r2SCAN meta-GGA gives a neutral manganese-site vacancy in orthorhombic Mn₂CoSn (space group No. 44) (2b lattice site, (x, y, z) = (0, 0.5, 0.25), Mn-rich chemical potential limit) a unrelaxed formation energy of 0.82 eV and a change of net moment of 3.3 μB. r2SCAN+rVV10 predicts that a neutral yttrium-site vacancy in orthorhombic YGaS₃ (space group No. 40) (Y-rich conditions) has a unrelaxed formation energy of 10.16 eV and a change of net moment of 1 μB. r2SCAN meta-GGA gives a neutral O vacancy in SrSi2O5 (space group Cmce) (site 8f at 0 0.01 0.76, O-rich) a unrelaxed formation energy of 6.10 eV and a change of net moment of 0.0 μB. r2SCAN meta-GGA predicts that a neutral germanium-site vacancy in pyrite-type GeN₂ (space group No. 205) (Ge-rich conditions) has a unrelaxed formation energy of 7.36 eV. r2SCAN meta-GGA predicts that a neutral ruthenium-site vacancy in B2 TiRu (space group No. 221) (Ru-rich conditions) has a unrelaxed formation energy of 3.15 eV and a change of net moment of 0.0 μB. r2SCAN meta-GGA predicts that a neutral germanium-site vacancy in hexagonal Mn₄GaGeC₂ (space group No. 187) (Ge-rich conditions) has a unrelaxed formation energy of 1.06 eV and a change of net moment of 2.6 μB. r2SCAN meta-GGA predicts that a neutral selenium-site vacancy in monoclinic Ag₂Ga₂SeS₃ (space group No. 5) (Se-rich conditions) has a unrelaxed formation energy of 3.64 eV and a change of net moment of 0.0 μB. r2SCAN meta-GGA gives a neutral Ni vacancy in Ni3C (space group R-3c) (Ni-rich) a unrelaxed formation energy of 1.60 eV and a change of net moment of 0.0 μB. r2SCAN meta-GGA predicts that a neutral iridium-site vacancy in monoclinic Ba₇Ir₆O₁₉ (space group No. 12) (4i site at (0.32, 0, 0.23), Ir-rich conditions) has a unrelaxed formation energy of 3.20 eV. r2SCAN meta-GGA gives a neutral oxygen-site vacancy in cubic antiperovskite Ca₃GeO (space group No. 221) (O-rich conditions) a unrelaxed formation energy of 7.46 eV and a change of net moment of 0.0 μB. r2SCAN meta-GGA gives a neutral W vacancy in WNiP2 (space group P63/mmc) (W-rich) a unrelaxed formation energy of 3.15 eV and a change of net moment of 0.0 μB. r2SCAN meta-GGA gives a neutral Pt vacancy in MgPt5As (space group P4/mmm) (site 4i at 0 0.5 0.28, Pt-rich) a unrelaxed formation energy of 1.34 eV and a change of net moment of 0.0 μB. r2SCAN meta-GGA gives a neutral Cu vacancy in CaCu2O4 (space group I41/a) (Cu-rich) a unrelaxed formation energy of 6.00 eV and a change of net moment of 1 μB. r2SCAN meta-GGA predicts that a neutral Ca vacancy in CaIrF6 (space group R-3) (Ca-rich) has a unrelaxed formation energy of 10.51 eV and a change of net moment of 2 μB. r2SCAN meta-GGA predicts that a neutral nickel-site vacancy in L21 Ni₂MnAl (Ni-rich conditions) has a unrelaxed formation energy of 1.21 eV and a change of net moment of -0.4 μB. r2SCAN meta-GGA gives a neutral oxygen-site vacancy in monoclinic AlNbO₄ (space group No. 12) (4i site at (0.36, 0, 0.3), O-rich conditions) a unrelaxed formation energy of 6.17 eV and a change of net moment of 0.0 μB. r2SCAN+rVV10 predicts that a neutral mercury-site vacancy in tetragonal CuHg₂GaTe₄ (space group No. 121) (Hg-rich conditions) has a unrelaxed formation energy of 1.30 eV and a change of net moment of 0.0 μB. r2SCAN+rVV10 gives a neutral aluminum-site vacancy in rhombohedral ordered Ga₀.₅Al₀.₅Sb (space group No. 160) (Al-rich conditions) a unrelaxed formation energy of 3.19 eV. r2SCAN meta-GGA gives a neutral oxygen-site vacancy in cubic Ti₈ON₇ (space group No. 225) (O-rich conditions) a unrelaxed formation energy of 4.93 eV and a change of net moment of 0.0 μB. r2SCAN meta-GGA predicts that a neutral Sr vacancy in SrIrIn4 (space group Pmma) (Sr-rich) has a unrelaxed formation energy of 2.96 eV and a change of net moment of 0.0 μB. r2SCAN meta-GGA predicts that a neutral Bi vacancy in Lu2BiO2 (space group I4/mmm) (Bi-rich) has a unrelaxed formation energy of 1.61 eV. r2SCAN meta-GGA predicts that a neutral Mg vacancy in MgPt5P (space group P4/mmm) (Mg-rich) has a unrelaxed formation energy of 4.00 eV and a change of net moment of 0.0 μB. r2SCAN meta-GGA predicts that a neutral copper-site vacancy in hexagonal AgCuAl₂O₄ (space group No. 187) (Cu-rich conditions) has a unrelaxed formation energy of 1.33 eV. r2SCAN+rVV10 predicts that a neutral O vacancy in Y2MoTe3O12 (space group Pnma) (site 8d at 0.16 0.51 0.04, O-rich) has a unrelaxed formation energy of 3.46 eV and a change of net moment of 0.0 μB. r2SCAN meta-GGA predicts that a neutral lanthanum-site vacancy in orthorhombic La₃ScO₆ (space group No. 36) (8b lattice site, (x, y, z) = (0.19, 0.39, 0.04), La-rich chemical potential limit) has a unrelaxed formation energy of 15.29 eV and a change of net moment of 1 μB. r2SCAN+rVV10 gives a neutral selenium-site vacancy in monoclinic Hg₂ZnSe₃ (space group No. 9) (Wyckoff position 4a at (0.12, 0.26, 0.89), Se-rich limit) a unrelaxed formation energy of 3.27 eV. r2SCAN meta-GGA predicts that a neutral oxygen-site vacancy in orthorhombic YBO₂Se (space group No. 36) (Wyckoff position 4a at (0, 0.03, 0.08), O-rich limit) has a unrelaxed formation energy of 7.12 eV and a change of net moment of 0.0 μB. r2SCAN meta-GGA gives a neutral barium-site vacancy in double perovskite Ba₂MgMoO₆ (Ba-rich conditions) a unrelaxed formation energy of 10.57 eV and a change of net moment of 2 μB. r2SCAN meta-GGA predicts that a neutral gallium-site vacancy in cubic ordered In₁.₅Ga₀.₅O₃ (space group No. 206) (Ga-rich conditions) has a unrelaxed formation energy of 11.35 eV and a change of net moment of 1 μB. r2SCAN meta-GGA gives a neutral phosphorus-site vacancy in orthorhombic Ca₂PO₃N (space group No. 62) (P-rich conditions) a unrelaxed formation energy of 14.89 eV and a change of net moment of 1 μB. r2SCAN meta-GGA gives a neutral tellurium-site vacancy in tetragonal ZrSnTe (space group No. 129) (Te-rich conditions) a unrelaxed formation energy of 3.48 eV and a change of net moment of 0.0 μB. r2SCAN meta-GGA predicts that a neutral silicon-site vacancy in tetragonal Hf₅Si₄ (space group No. 92) (8b lattice site, (x, y, z) = (0.15, 0.8, 0.93), Si-rich chemical potential limit) has a unrelaxed formation energy of 3.60 eV.